Calculated properties

When the (100) surface of Nb2Pd [I4/mcm, No. 140] (t_film = 9.5 Å) is calculated with r2SCAN, the mean nearest-neighbour distance is 2.582 Å, the slab thickness between the outermost nuclei is 7.159 Å and the minimum nearest-neighbour distance is 2.490 Å.

We ran BEEF-vdW on Hf3Pt [Pm-3n, No. 223] and found that its calculated energy band gap is 0.00 eV.

When the (010) surface of K2PdF3Br [Amm2, No. 38] (t_film = 14.8 Å) is calculated with GAM, the ionization potential is 4.65 eV.

We ran HISS on the (100) surface of Sn2Si5 [C2/m] (16.4 Å film, hydrogen-capped) and found that its calculated minimum direct energy gap is 1.188 eV.